La4Mg7Ge6 (C2/m, No. 12) by r2SCAN → average net Bader charge per La atom 1.37 e, average net Bader charge per Mg atom 1.47 e, average net Bader charge per Ge atom -2.62 e